compound  symmetry  functional  result
tetragonal HgTl<sub>2</sub>Te<sub>4</sub>  I-4  GGA-PBEsol  volume per atom 34.6 Å^3/atom
orthorhombic Al<sub>2</sub>B<sub>2</sub>N<sub>3</sub>Sb  Pmm2  rev-vdW-DF2  volumetric mass density 3.768 g/cm³; mean distance to the closest neighbouring atom 1.660 angstrom; a-axis length 3.210 angstrom; b-axis lattice constant 5.814 angstrom; c-axis lattice parameter 5.652 angstrom; mean Sb-site bond distance (CN = 2) 2.037 angstrom